Ru2Pt [No. 189], in the Ru2Ni lattice by hybrid DFT (HSE06) → electronic density of states near the Fermi level (within about 0.2 eV) 0.815 states/eV per atom
ordered Sc0.25Ga0.25Al0.5N [No. 65], -1.5% [100] uniaxial strain by hybrid DFT (HSE06) → unit cell dimension a 5.849 Å, cell length b 8.465 Å, c lattice constant 2.988 Å, density 5.043 g/cm³, average nearest-neighbor distance 2.080 Å, shortest Al–neighbor distance in the first coordination shell 2.091 Å
Mg2NbIn [No. 123] by DFT-PBEsol → formation energy per atom 0.02 eV per atom
γ-magnesium hydride [No. 60], relaxed from the Pbcn phase by SCAN → computed direct band gap 4.407 eV
Ta2WO8 [No. 8] by DFT (r2SCAN) → average electron effective mass 0.84 m_e
Gd3InO [No. 115] by DFT (r2SCAN) → C33 141.1 GPa, C44 43.14 GPa, max. Γ phonon freq. (computed cell) 369.3 cm⁻¹, maximum site-projected spin moment 7.116 Bohr magnetons, νH 0.267, longitudinal wave velocity of the polycrystalline aggregate 4.001 km s⁻¹
lithium aluminate [No. 122], in the LiGaO2 lattice by DFT-PBEsol → computed direct band gap 4.909 eV
bixbyite alumina [No. 206] by hybrid DFT (HSE06) → computed direct band gap 7.351 eV [observed: Al2O3 (α, R-3c): band gap 8.7 eV (single crystal)]
ordered Ga0.8Al0.2Sb [No. 82] by DFT-PBEsol → lowest zone-centre optic mode frequency (negative when imaginary) 66.02 cm⁻¹, mean κ_lat (T = 300 K) 29.78 W m-1 K-1, lattice thermal conductivity κ⊥ (normal to c) at room temperature 29.63 W m-1 K-1, c-axis κ_lat at room temperature 30.10 W m-1 K-1, isotropic average of the lattice thermal conductivity tensor at room temperature in the absence of isotopic disorder 30.47 W m-1 K-1
In2Al3As5 [I-4m2], on the lattice of Ga2Al3As5 by DD-PBE0+SOC → computed energy gap 1.52 eV
YPdHgGe2 [No. 119] by hybrid DFT (HSE06) → computed energy gap 0.00 eV
MgZn2Hg3S5Se [Cm] by PET-OMAD-S (machine-learned potential) → speed of sound (shear waves, polycrystal) 1.789 km s⁻¹, Debye temperature from elastic wave velocities 210.3 K
MnTlAl2 [No. 139] by PET-OMat-S (machine-learned potential) (remark: not the ground state) → V/N 17.2 Å3/atom
RbAgTiF6 [No. 149] by hybrid DFT (HSE06) → compression modulus 20 GPa
Co4HfNbSi4 [No. 65], +0.8% [100] uniaxial strain by DFT (r2SCAN) → lowest zone-centre optic mode frequency (negative when imaginary) 116.7 cm⁻¹
In4BP5 [R3m] by DFT-PBEsol → electronic density of states near the Fermi level (within about 0.2 eV) 0.035 states/eV per atom